| formula | symmetry | theory | result |
|---|---|---|---|
| GaBiO3 | No. 26 | r²SCAN | least principal strain coefficient in a field along the polar axis -7.4 pC/N; largest piezoelectric shear coefficient 82.6 pC/N; largest coupling of a shear thickness vibration 28.7 % |
| BTO (BaTiO3) | No. 36 | r²SCAN | least principal strain coefficient in a field along the polar axis -38.7 pC/N; largest coupling of a shear thickness vibration 13.0 %; largest transverse coefficient e31,f of a clamped film 5.97 C/m²; largest harvesting figure e31,f²/ε 25.4 GPa |
| Na2KPO4 | No. 33 | GGA-PBEsol | least principal strain coefficient in a field along the polar axis -6.1 pC/N; largest coupling of a shear thickness vibration 14.4 %; largest transverse coefficient e31,f of a clamped film 0.52 C/m²; largest harvesting figure e31,f²/ε 3.9 GPa |
| CuCaLiSiS4 | No. 144 | r²SCAN | least principal strain coefficient in a field along the polar axis -4.1 pC/N; largest piezoelectric shear coefficient 14.5 pC/N; largest coupling of a shear thickness vibration 3.9 %; sensing figure of a clamped film 4.0 GV/m |